When a bilayer of GaSe-type GaInSe2 (Se-Ga-In-Se from the bottom) in AbbA BaaB stacking (sites lettered from the bottom, anions in capitals) is calculated with optB86b-vdW (remark: not checked against measurements), the electrostatic potential step (vacuum above minus below) is -401.0 mV, the interlayer shear mode of rigid layers is 12.1 cm-1 and the interlayer breathing mode of rigid layers is 24.8 cm-1.